DFT results

When an O atom (bonded to 2 Ga and 1 Zn; 3.21 Å from the defect) at interstitial H (charge -1; as H on metal; nearest metals Zn at 1.6 Å, Zn at 1.8 Å, In at 2.7 Å, Zn at 3.2 Å and Zn at 3.6 Å) in a-InGaZnO4 (cooling rate 270 K/ps) is calculated with r²SCAN (remark: such values missed their lab check; a learned potential made the glass; the structure isn't a minimum in HSE06; usually not the lowest form at this charge), the ¹⁷O QCC (C_Q) is 4.57 MHz and the electric-field-gradient (EFG) asymmetry η is 0.44.

When CH3N(CH2)CH2 adsorbed on the Pt(111) surface is calculated with r2SCAN+rVV10//rev-vdW-DF2 (remark: the same calculation in rev-vdW-DF2 missed its lab check), the formation energy E_f with respect to gaseous CH4, NH3 and H2 is 1.88 eV.

When dissociation of adsorbed TaI3 into TaI2* and I* on Al-terminated Al3Ta(110) is calculated with harmonic transition-state theory on optB88-vdW//rev-vdW-DF2 (remark: the same calculation in rev-vdW-DF2 missed its lab check on barriers), the decadic logarithm of the forward rate coefficient in s⁻¹ at 200 °C is 8.5, the decadic logarithm of the forward rate coefficient in s⁻¹ at 300 °C is 9.2, the decadic logarithm of the forward rate coefficient in s⁻¹ at 400 °C is 9.6 and the log10 of the reverse rate coefficient in s⁻¹ per surface site at 300 °C, for unit coverages of the reacting species is 8.7.

We ran transition-state theory on CCSD(T)//PBE0-D3(BJ) with Lindemann falloff on the gas-phase reaction Al(CH3CH(CH2)CH3)2(acac) → Al(CH3CH(CH2)CH3)(acac)(CH3) + CH3CHCH2 (acac: acetylacetonate) (remark: the same calculation in ωB97M-V missed its lab check on main-group rates) and found that its log10 of the rate constant in s⁻¹ at 300 °C in 100 Pa of N2 is -9.2.

We ran harmonic transition-state theory on RPBE//rev-vdW-DF2 on the reaction Ta((CH3)3CN)(N(CH3)2)2(NH2)* + H* → Ta((CH3)3CN)(N(CH3)2)(NH2)* + HN(CH3)2* on N-terminated ε-TaN(10-11) and found that its log10 of the reverse rate coefficient in s⁻¹ per surface site at 300 °C, for unit coverages of the reacting species is -6.0.

When a regular Si-N bond near the interface of nitrided SiO2 on 4H-SiC(11-20) (0.8 Å into the 4H-SiC from interface 1, total charge 0, reaction: among the atoms of Si-N + H2O, a step that breaks Si-O and O-H and forms Si-O, Si-O and N-H) is calculated with HSE06 (remark: one path at one site in one model; not checked against measurements), the ΔE_rxn is 0.53 eV.

When the exit-channel complex of the gas-phase Rh(CH2CHCH2)3 + SiH2Cl2 → Rh(CH2CHCH2)2(SiHCl2) + CH3CHCH2 silylation (spin singlet) is calculated with ωB97X-D3(BJ), the entropy with respect to the infinitely separated reactants (298 K, 1 bar) is -174.1 J/(mol K), the length of the extra carbon-silicon bond connecting the two reaction partners is 2.75 angstrom, the C–Si Mayer BO (additional inter-reactant bond) is 0.14 and the sum of Hirshfeld atomic charges Σq over the fragment from reactant 1 is 0.19 e.

We ran ωB97M-V//ωB97X-D3(BJ) on the gas-phase dissociative ionization e⁻ + InCl2(OtBu) → InCl(OtBu)⁺ + Cl + 2 e⁻ (remark: not checked against measurements) and found that its thermochemical threshold at 0 K is 11.16 eV.

When Pd on Al's site in α-Al2O3 [R-3c] (in its lowest form at each charge) is calculated with HSE06 (remark: the supercell may bias an open shell's anisotropy; not checked against measurements), the lowest principal value of the defect elastic dipole, q = -1, Fermi energy at the valence-band maximum (expansion positive) is 10.8 eV, the intermediate principal value of the force dipole tensor (elastic dipole, positive for dilation of the crystal) in the -1 charge state, E_F at the valence band top is 20.8 eV and the highest principal component of the elastic dipole tensor, P_max (charge state -1, Fermi level at the valence band maximum, positive for expansion of the host) is 20.8 eV.

We ran HSE06 (relaxed in HSE06) on H interstitial in amorphous In-Ga-Zn-O (In:Ga:Zn = 4:1:1) (model 6 (174 atoms/cell)) (remark: a learned potential made the glass; not checked against measurements; the RPA puts such levels lower in energy) and found that its (+1/-1) CTL below the CBM (minimum-energy site for each charge, hydridic H only at -1) is -1.27 eV and its CTL (+1/-1) depth from the CBM, most stable site at each charge is -0.54 eV.

When the reaction Ti(N(CH3)2)Cl2* → TiCl2* + N(CH3)2* on Si/Ti-terminated C54-TiSi2(131) (axes a < b < c) is calculated with harmonic transition-state theory on rev-vdW-DF2 (remark: this method missed its lab check on barriers), the decadic logarithm of the forward rate coefficient in s⁻¹ at 200 °C is -0.6, the decadic logarithm of the forward rate coefficient in s⁻¹ at 300 °C is 1.6, the decadic logarithm of the forward rate coefficient in s⁻¹ at 400 °C is 3.1 and the log10 of the reverse rate coefficient in s⁻¹ per surface site at 300 °C, for unit coverages of the reacting species is 2.6.

We ran HSE06+rVV10 on r2SCAN+rVV10 geometries on single Sn atom on freestanding 1H-phase MoS2 monolayer with both S atoms removed from each of two neighbouring columns (remark: the same calculation in r2SCAN+rVV10 missed its lab check; a lower state that displaces an atom of the sheet isn't counted) and found that its binding energy at the global-minimum site with respect to the free atom, positive if bound is 3.99 eV and its energy of the lowest-energy site referenced to the adatom on the pristine sheet is -2.84 eV.

We ran PBE0-D3(BJ)//ωB97X-D3(BJ) on the gas-phase dissociative electron attachment e⁻ + Mg(OMe)2 → Mg(OMe) + OCH3⁻ (remark: not checked against measurements) and found that its thermochemical threshold at 0 K is 2.37 eV.

We ran PBE0-D3(BJ)//ωB97X-D3(BJ) on the gas-phase dissociative electron attachment e⁻ + SiClBr3 → SiBr3⁻ + Cl (remark: not checked against measurements) and found that its thermochemical threshold at 0 K is 1.39 eV.

When [FeBr(H2O)5]²⁺ in aqueous solution (high-spin octahedral, S = 5/2) is calculated with ωB97M-V/SMD//B3LYP-D4 with no outer waters, the bond order between iron and bromine from Wiberg analysis is 0.69, the minimum iron–water Wiberg bond index is 0.18 and the Fe–H₂O Wiberg bond order (highest value) is 0.24.

When CH3NC(CH3)NC adsorbed on Al/Ni-terminated NiAl(110) is calculated with r2SCAN+rVV10//rev-vdW-DF2 (remark: the same calculation in rev-vdW-DF2 missed its lab check), the formation energy E_f with respect to gaseous CH4, NH3 and H2 is 5.48 eV.

We ran optB88-vdW//r2SCAN+rVV10 on the reaction [C4H10O3P]H* + Hf(MeCp)2Me(OMe) → [C4H10O3P]Hf(MeCp)2(OMe)* + CH4 (Hf(MeCp)2Me(OMe) = methoxo(methyl)bis(methylcyclopentadienyl)hafnium) at a full inhibitor layer of butylphosphonic acid (bound by BuPO3H2 + OH* → PC4H10O3* + H2O; 3.3 per nm²) on a-HfO2 slab with 6.7 surface OH per nm² (in-plane cell area 1.19 nm²) (remark: not checked against measurements; one patch of a glass that a learned potential made) and found that its transition-state energy relative to the separated reactants is -0.20 eV and its surface reaction barrier starting from the adsorbed state is 0.98 eV.

When As replacing Ta (AsTa) in B-Ta2O5 is calculated with r2SCAN with HSE06 band edges + a polaron self-interaction correction (remark: a charge may not be stable; the host's gap is unsure; the carriers probably lie mostly on the host's atoms), the ε(+/0) − E_v is 0.84 eV and the E_c − ε(+/0) is 3.90 eV.

We ran PBE0-D3(BJ) on the gas-phase reaction GeCl3(NCO) → GeCl3 + NCO (remark: not checked against measurements) and found that its reaction enthalpy for bond cleavage at 298 K is 369.9 kJ mol⁻¹ and its ΔrS(298 K, 1 bar) is 161 J/(mol K).

We ran r²SCAN on an In atom (bonded to 6 O; 3.01 Å from the defect) at an O vacancy holding one H (charge -1; as H on metal; the missing O was bonded to 3 In; nearest metals In at 1.5 Å, In at 2.1 Å, In at 2.4 Å, Zn at 2.4 Å and In at 3.6 Å) in amorphous indium-zinc oxide (2:1 In:Zn) (remark: not checked against measurements; a learned potential made the glass; it may ionize in a larger cell; metals trap two of the electrons, and in HSE06 such forms are almost never as stable as charge +1; includes a lasting rearrangement of the glass; without the cell's charged background, about 0.2 eV higher per unit of positive charge; with the core hole its sign may differ) and found that its initial-state In 1s core-level shift (CLS) from the mean In binding energy in the defect-free film is -0.28 eV and its In 1s binding energy shift without final-state effects, relative to the same atom in the absence of the defect is -0.10 eV.

When an In atom (bonded to 3 C, and to O of the surface) of intact adsorbed InMe3 on Mo(110) with half a monolayer of O adsorbed at three-fold hollows in a (2×1) pattern (surface coverage 0.89 nm⁻²) is calculated with r2SCAN ΔSCF on r2SCAN+rVV10 geometries (remark: not checked against measurements; at best metastable, as a reacted form is lower), the core-level In 3d5/2 binding-energy shift (relative to In bonded to 3 C in gaseous InMe3, after adding the adsorbate-free surface's work function) is -1.82 eV, the initial-state part of the In 3d5/2 shift (relative to In bonded to 3 C in gaseous InMe3, after adding the adsorbate-free surface's work function) is 0.08 eV and the final-state (screening) part of the In 3d5/2 shift (relative to In bonded to 3 C in gaseous InMe3, after adding the adsorbate-free surface's work function) is -1.90 eV.

We ran r2SCAN+rVV10 with PBEsol's Born charges and ε∞ on rutile TiO2 with 2 Ga for Ti and 2 Sb for Ti in 8 formula units (lowest arrangement found, stress-free, space group Cmmm, the ideal rutile cell's axes a ≤ b, single domain at 0 K and fixed strain) (remark: this method missed its lab check; undoped rutile TiO2 comes out much too soft) and found that its smallest eigenvalue of the static dielectric tensor is 20.9, its middle eigenvalue of the static dielectric tensor is 29.3 and its static relative permittivity ε_r (maximum principal value) is 82.8.

When tetragonal (P42/nmc) ZrO2 with Y on 3.12% of the cation sites, Sc on 3.12% of the cation sites and compensating vacancies on 1.56% of the O sites (stress-free, one quasi-random Zr30YScO63 cell) is calculated with HSE06 (remark: the same calculation in r2SCAN+rVV10 missed its lab check), the mean strain-clamped static permittivity, electronic plus ionic is 47.8, the minimum principal value of the static relative permittivity tensor at fixed strain is 19.7, the intermediate principal static dielectric constant (strain-clamped) is 58.7 and the ε_max^S (static, largest principal value) is 65.0.

We ran rev-vdW-DF2 on Hf(NH2)I2* on Hf/N-terminated HfN(100) (remark: this method missed its lab check) and found that its formation energy referenced to solid Hf and gas-phase HI, NH3 and H2 is -5.93 eV.

When F⁻-induced Al–O bond scission in the Al2O3 model cluster Al(OH)F(H2O)-OAl(OH)2(H2O) in water (plus 3 explicit H2O, etchant conc. 1 M, route beginning with attachment of the incoming group to the metal) is calculated with ωB97M-V/C-PCM//B3LYP-D4 (remark: this method missed its lab check; the change with temperature is unreliable; the metal has fewer neighbors than in many solids, so may react far more easily than its film; the metal may hold too few waters; ωB97M-V's barriers on metals are below measured ones; forms with a further bridge, which can be much lower, were left out), the common logarithm of the transition-state theory (TST) rate per bond per second in 1 molar etchant at 80 °C is 9.5.

We ran r2SCAN + spin-orbit coupling on hcp Sr (r2SCAN-relaxed structure) and found that its mean Fermi velocity v_F is 4.63 ×10⁵ m/s.

When an O vacancy in amorphous Ga-Zn oxide (Ga:Zn = 1:5) (28 sampled sites that can trap electrons, Fermi level at the conduction band minimum) is calculated with r²SCAN (remark: a learned potential made the glass; not checked against measurements), the site fraction with stable q = 0 is 61 % and the site fraction with stable q = +2 is 39 %.

We ran r2SCAN+rVV10 on Si(110), with one H on each top Si atom, after replacing 9.6 H per nm² by Br (1.25 nm² cell) (remark: a rebuilt layer, which a real surface needn't reach) and found that its average Bader charge on added Br atoms coordinated to 1 Si is -0.67 e and its d(Br-Si), mean for added Br bonded to 1 Si is 2.229 angstrom.

When the (111) coherent twin boundary in ZnTe [F-43m, No. 216] (rotation-type twin, normal tensile strain ε_⊥ = 3%, enthalpy at the fixed stress of that strain) is calculated with PBEsol on r2SCAN geometries, the change in electron potential energy across the fault in the direction of the cation face is -0.009 eV.

When nitrogen substituting for oxygen in amorphous indium gallium zinc oxide (In:Ga:Zn = 1:4:1) (in place of an O atom that had three Ga neighbors at 1.85, 1.91 and 2.01 Å, Fermi level at the bottom of the conduction band, with 1/2 N2 and 1/2 O2 as references) is calculated with DD-PBE0 (remark: a learned potential made the glass; not checked against measurements, and a related check on crystals missed; a single hole may be bound too weakly; one site in one model), the formation energy of the defect in the 0 charge state is 4.41 eV.

We ran PBE0-D3(BJ)//ωB97X-D3(BJ) on the gas-phase dissociation SiMe3(StBu) → SiMe3 + StBu (remark: not checked against measurements) and found that its BDE at 0 K is 3.72 eV.

We ran PBE0-D3(BJ)//ωB97X-D3(BJ) on O⁺ fragment ion production via e⁻ + Ga(O)H → GaH + O⁺ + 2e⁻ in the gas phase (remark: not checked against measurements) and found that its thermochemical threshold at 0 K is 18.03 eV.